Computed values

Q: What does mBEEF give for neutral antisite Bi on the Ti sublattice (site 2 of 2) in Ti4InBiN2 (P-6m2, hexagonal) (32-atom supercell, referenced to the pure elements) (remark: doubtful: it includes the strain energy of another functional's geometry)?
A: The formation energy E_f is 4.65 eV.

Q: What does r²SCAN give for Ta2MoIr3 (Pmc2_1, orthorhombic)?
A: The calculated density is 18.41 g/cm^3, the average nearest-neighbour interatomic distance is 2.743 Å, the a is 2.841 Å, the b-axis lattice constant is 4.815 Å, the cell length c is 13.64 Å and the Mo–neighbour distance averaged over the 12 closest atoms is 2.795 Å.